Calculated properties

crystal	symmetry	functional	remark	result
tetragonal ZrO2(001) with a Pt(100) overlayer, lattice match 2	-	r2SCAN+rVV10 with HSE06 band edges	this method failed a lab check: a barrier's change between two metals on one substrate	Schottky barrier Φn 2.03 eV; Schottky barrier Φp 3.66 eV
Al0.0625Ga0.9375As0.4375P0.5625/In0.125Al0.375Ga0.5As0.8125Sb0.1875 heterostructure (substrate: GaAs(001))	-	HSE06 with spin–orbit coupling	-	conduction band offset Ec(second layer) − Ec(first layer) 0.0173 eV; valence band offset Ev(first layer) − Ev(second layer) -0.402 eV; calculated band gap Eg of the first layer 1.75 eV; calculated band gap Eg of the second layer 1.36 eV
Mg2Si(111) on a rhombohedral BaTiO3(11-20) substrate	-	r2SCAN+rVV10 with HSE06 band edges	-	valence band offset Ev(film) − Ev(substrate) 3.33 eV; conduction band offset Ec(film) − Ec(substrate) 0.199 eV
F-43m ZnS(110) on Pnma LaAsTe(001)	-	r2SCAN+rVV10 with HSE06 band edges	-	valence band offset Ev(film) − Ev(substrate) -2.07 eV; conduction band offset Ec(film) − Ec(substrate) 0.875 eV
KF(100) on a K3AuO(110) substrate, lattice match 2	-	r2SCAN+rVV10 with HSE06 band edges	-	valence band offset Ev(film) − Ev(substrate) -4.74 eV; conduction band offset Ec(film) − Ec(substrate) 2.25 eV
orthorhombic InAuCa	Pnma, no. 62	r2SCAN	-	bulk modulus K 65 GPa
P-4m2 CdZnTe2(100) [zincblende (110)] on P-4m2 InGaP2(112) [zincblende (110)]	-	r2SCAN+rVV10	-	work of interfacial separation 0.557 J m⁻²; shortest interatomic distance across the interface 2.27 Å; interfacial dipole energy -0.413 eV
Hf2Pr2O7/GaN	-	r2SCAN with hybrid band edges	a learned potential made the glass; 4f levels left out	valence band offset Ev(semiconductor) − Ev(insulator) 0.715 eV
KAgO(110) with an Au(111) overlayer, lattice match 2	-	r2SCAN+rVV10 with HSE06 band edges	this method failed a lab check: a barrier's change between two metals on one substrate	Schottky barrier Φn 1.74 eV; Schottky barrier Φp 1.22 eV
Pmmn Cu3Sn(100) on Pnma PbCl2(001)	-	r2SCAN+rVV10	this method failed a lab check: work of separation	work of interfacial separation 0.406 J m⁻²
Gd3BiO3(20-1) on a BaSnO3(100) substrate, lattice match 3	-	r2SCAN+rVV10 with HSE06 band edges	4f levels left out	valence band offset Ev(film) − Ev(substrate) 3.97 eV; conduction band offset Ec(film) − Ec(substrate) 2.01 eV
monoclinic TaZr2C2	C2/c, no. 15	r2SCAN	-	calculated band gap 0.00 eV
CuAlTe2(110)/LaLuO3(001) interface	-	r2SCAN+rVV10	-	work of interfacial separation 1.40 J m⁻²; shortest interatomic distance across the interface 1.75 Å; interfacial dipole energy 1.47 eV
KO(010) with a TiN(100) overlayer, lattice match 2	-	r2SCAN+rVV10 with HSE06 band edges	this method failed a lab check: a barrier's change between two metals on one substrate	Schottky barrier Φn 0.947 eV; Schottky barrier Φp 3.29 eV
monolayer PdSe2 on V(110)	-	r2SCAN+rVV10	the sheet didn't stay whole	unrelaxed W_sep 5.35 J m⁻²; interfacial spacing 2.03 Å; WF of the contact 5.01 eV; vacuum level shift on adding the 2D layer 0.168 eV
2D heterostructure BiTeBr/In2Se3-tet	-	r2SCAN+rVV10	-	binding energy Eb 10.3 meV/Å²; interlayer spacing 3.47 Å; interface dipole potential step -0.000967 eV